First-principles data

We ran r2SCAN+rVV10 on the (11-1) surface of Cs3P2 (space group No. 15) (remark: on (11−1), with the saddle 0.64 eV below the gas) and found that its dissociative adsorption barrier of gas-phase H2O with the functional used in this calculation is 0.00 eV.